Q: What does DFT (PBEsol) give for rhombohedral O6 Ti1 Y3 (space group R3)?
A: The electronic DOS in a window of about ±0.4 eV centered on the Fermi energy is 0.397 states/eV per atom, the spin polarization near the Fermi level is 80.55 %, the G_VRH is 43.84 GPa, the modulus of elasticity (Hill average) is 120.2 GPa, the highest phonon frequency at q = 0 for the cell used in the calculation is 588.7 1/cm and the maximum spin magnetic moment on a single atom is 0.621 μB.

Q: What does DFT (r2SCAN) give for In substituting for Sn (next to 2 Ge and 2 Sn) in SnGe3 (space group P-1) (1 in 8)?
A: The electronic DOS in a window of about ±0.4 eV centered on the Fermi energy is 0.102 states/eV per atom.

Task: estimate the DFT-LDA result for hexagonal In2 Mg3 Pt3 (space group P6₃/mcm).
Answer: electronic DOS in a window of about ±0.4 eV centered on the Fermi energy 0.361 states/eV per atom

Task: estimate the DFT (PBEsol) result for monoclinic Co3 Cu2 Ni1 W2 (space group C2).
Answer: electronic DOS in a window of about ±0.4 eV centered on the Fermi energy 0.606 states/eV per atom and ΔE_mix vs. R32 W₂Co₃Ni₃ and R32 W₂Co₃Cu₃ -8.649 meV per atom

Q: What does SG4 give for trigonal Sn1 Te2 (space group P3̄m1)?
A: The electronic DOS in a window of about ±0.4 eV centered on the Fermi energy is 0.557 states/eV per atom.

Q: What does optB86b-vdW give for face-centered cubic Pt?
A: The electronic DOS in a window of about ±0.4 eV centered on the Fermi energy is 1.540 states/eV per atom.

Task: estimate the DFT (r2SCAN) result for the point defect Cd_Pd (site 2 of 5) in tetragonal Nb1 Pd14 Sc1 (space group P4/mmm) (1 in 28).
Answer: electronic DOS in a window of about ±0.4 eV centered on the Fermi energy 0.861 states/eV per atom

Task: estimate the N12 result for rhombohedral In3 Se1 (space group R3̄m).
Answer: electronic DOS in a window of about ±0.4 eV centered on the Fermi energy 0.398 states/eV per atom

Q: What does SCAN give for HfNiCuIn (space group F-43m)?
A: The electronic DOS in a window of about ±0.4 eV centered on the Fermi energy is 0.401 states/eV per atom.

Task: estimate the rev-vdW-DF2 result for rhombohedral ordered Hf₀.₇₅Ti₀.₂₅Se₂ (space group R3̄m).
Answer: electronic DOS in a window of about ±0.4 eV centered on the Fermi energy 0.200 states/eV per atom

Q: What does HSEsol give for the (010) surface of IrB (space group Pnma) (7.7 Å film)?
A: The electronic DOS in a window of about ±0.4 eV centered on the Fermi energy is 0.164 states/eV per atom.

Q: What does hybrid DFT (HSE06) give for the point defect Ni_Rh in L10 VRh (1 in 16) (remark: doubtful: the cells may differ in a second way, such as a distortion that only some of them made, so their differences needn't come from the stated change)?
A: The electronic DOS in a window of about ±0.4 eV centered on the Fermi energy is 0.728 states/eV per atom.

Task: estimate the DFT (PBEsol) result for Ga substituting for Sn (site 2 of 3) in MgLa2Sn8 (space group Cmmm) (1 in 24).
Answer: electronic DOS in a window of about ±0.4 eV centered on the Fermi energy 0.542 states/eV per atom

Task: estimate the r²SCAN+D3(BJ)-ATM+SOC result for Y2AsTe (space group C2/m).
Answer: electronic DOS in a window of about ±0.4 eV centered on the Fermi energy 0.366 states/eV per atom

Task: estimate the optB86b-vdW result for the point defect Li_Cu in orthorhombic Al4 Cu1 Rh3 (space group Pmmm) (1 in 4).
Answer: electronic DOS in a window of about ±0.4 eV centered on the Fermi energy 0.354 states/eV per atom

Q: What does DFT (r2SCAN) give for orthorhombic Au3 Cu1 (space group Pmmn)?
A: The electronic DOS in a window of about ±0.4 eV centered on the Fermi energy is 0.281 states/eV per atom.

Task: estimate the hybrid DFT (HSE06) result for the point defect P_O in rutile VO₂ (space group P4₂/mnm) (1 in 16).
Answer: electronic DOS in a window of about ±0.4 eV centered on the Fermi energy 0.020 states/eV per atom, spin polarization near the Fermi level 65.40 %, total spin moment m_s of the cell 7 μB and maximum spin magnetic moment on a single atom 1.179 μB

Q: What does hybrid DFT (HSE06) give for the point defect V_S⁰ (site 2 of 2) in monoclinic La6 P2 Rh1 S3 (space group C2/m) (36-atom cell)?
A: The electronic DOS in a window of about ±0.4 eV centered on the Fermi energy is 0.451 states/eV per atom.

Task: estimate the DFT (PBEsol) result for rhombohedral Ag3 S8 Zr3 (space group R3̄m).
Answer: electronic DOS in a window of about ±0.4 eV centered on the Fermi energy 0.279 states/eV per atom

Q: What does hybrid DFT (HSE06) give for the point defect Bi_I⁰ in tetragonal Bi2 I1 O4 Yb1 (space group P4/mmm) (32-atom cell)?
A: The electronic DOS in a window of about ±0.4 eV centered on the Fermi energy is 0.409 states/eV per atom.

Task: estimate the DFT (r2SCAN) result for triclinic Ca3 Ir1 Pd1 Sr2 (space group P1̄).
Answer: electronic DOS in a window of about ±0.4 eV centered on the Fermi energy 0.460 states/eV per atom and ΔE_mix vs. C2/m Sr₂Ca₃Ir₂ and C2/m Sr₂Ca₃Pd₂ -10.79 meV per atom

Q: What does optB88-vdW give for the point defect Mo_W (site 1 of 2) in monoclinic N5 Ta1 W4 (space group Cm) (1 in 12)?
A: The electronic DOS in a window of about ±0.4 eV centered on the Fermi energy is 0.469 states/eV per atom.

Q: What does HSEsol give for the point defect N_O in rhombohedral C3 Hf2 O1 Zr2 (space group R3̄m) (1 in 4)?
A: The electronic DOS in a window of about ±0.4 eV centered on the Fermi energy is 0.232 states/eV per atom.

Q: What does TM give for the point defect Ga_Sb in rhombohedral Ge1 Hf2 Sb1 (space group R3m) (1 in 13)?
A: The electronic DOS in a window of about ±0.4 eV centered on the Fermi energy is 0.547 states/eV per atom.

Task: estimate the vdW-DF2 result for L12 TiIr3 (space group Pm-3m).
Answer: electronic DOS in a window of about ±0.4 eV centered on the Fermi energy 0.751 states/eV per atom

Task: estimate the DFT (r2SCAN) result for Zr substituting for Ta (15-fold site) in Ta7Ir6 (space group R-3m) (1 in 28).
Answer: electronic DOS in a window of about ±0.4 eV centered on the Fermi energy 0.790 states/eV per atom

Task: estimate the DFT (PBEsol) result for orthorhombic ordered Ni₂Ge₀.₇₅Si₀.₂₅ (space group Imm2).
Answer: electronic DOS in a window of about ±0.4 eV centered on the Fermi energy 0.553 states/eV per atom

Task: estimate the r²SCAN+rVV10 result for the point defect Ta_Pt⁰ in tetragonal Fe1 Pt2 Ta1 (space group I4/mmm) (36-atom cell).
Answer: electronic DOS in a window of about ±0.4 eV centered on the Fermi energy 0.539 states/eV per atom, spin polarization near the Fermi level -25.07 %, total spin moment m_s of the cell 22.96 μB and maximum spin magnetic moment on a single atom 2.917 μB

Q: What does DFT (r2SCAN) give for the point defect In_V in B2 VRu (space group Pm3̄m) (6.25% In)?
A: The electronic DOS in a window of about ±0.4 eV centered on the Fermi energy is 1.339 states/eV per atom.

Task: estimate the MS-PBEl result for the (112̄0) facet of hexagonal Hf1 Po1 (space group P6₃/mmc) (9.3 Å film).
Answer: electronic DOS in a window of about ±0.4 eV centered on the Fermi energy 0.610 states/eV per atom

Task: estimate the DFT (r2SCAN) result for the point defect Ti_Nb in tetragonal ordered Ta₀.₅Nb₀.₅W (space group P4/mmm) (1 in 8).
Answer: electronic DOS in a window of about ±0.4 eV centered on the Fermi energy 0.799 states/eV per atom

Task: estimate the hybrid DFT (HSE06) result for tetragonal Co12 Mo1 Nb2 Ta1 (space group I4mm).
Answer: electronic DOS in a window of about ±0.4 eV centered on the Fermi energy 0.487 states/eV per atom